First-principles data

| Compound | Space group | Case | Method | Theoretical smallest direct gap [eV] | lab value |
|---|---|---|---|---|---|
| BeZn2SeTe2 | Imm2 | - | LDA | 1.427 | - |
| C4H5F3O3 | P-1 | at 4.5 GPa | r²SCAN+D4 | 5.393 | - |
| orthorhombic Pb6S2SeTe3 | Pmmm | - | HSE | 0.433 | - |
| InGeS3 | C2/m | at 0.5 GPa | mBJ | 1.552 | - |
| monoclinic C10H12N2 | P21/c | 1 GPa | GW (G0W0 from r²SCAN) | 6.298 | - |
| orthorhombic GaNaSe2 | Ibam | lattice fixed to that of AgGaSe2 | mTASK | 3.388 | - |
| triclinic C31H27NO | P1 | - | HSE06+D3(BJ) | 2.737 | - |
| rhombohedral HfSeI2 | R3m | - | RS-DDH | 2.693 | - |
| monoclinic CdGeZn2O4 | P2/m | lattice fixed to that of CdSnZn2O4 | r²SCAN | 1.858 | - |
| WO3 | P4/nmm | +0.75% shear strain between [001] and [100] | GAM | 0.613 | unstrained WO3 (P21/c): smallest direct gap 3.5 eV (direct optical gap, photoelectrochemical) |
| trigonal AlB5N6 | P3m1 | 9 GPa | PBE0@PBE | 6.758 | - |
| β-Ga2Se3 | Cc | +1% uniaxial strain along [001] | HSEsol | 1.992 | unstrained Ga2Se3 (β, Cc): band gap 1.98 eV (300 K, electrical) |